First-principles data

At the GFN1-xTB (tight binding) level, Ge5Si3 [#6] (remark: without LO-TO splitting) shows an ω_max(Γ) of 329 cm⁻¹.